DFT results

At the r2SCAN+rVV10 level, the band of the Si-O stretch of OH bonded to Si (mixed with the motion of the slab's own bonds; the lower in wavenumber of 2 such; 2 modes per cell) at the reacting site after the step O-H* + O-HfCl3* → (O)2HfCl2* + HCl (earlier: HfCl4 binds at O-H and loses Cl as HCl) on a-SiO2 with 4.1 surface OH sites per nm² (supercell cross-section 1.5 nm²) (remark: not checked against measurements; one small patch, and a learned potential made the glass; the product may have lower forms) shows an out-of-plane IR intensity per cell of 20 km/mol.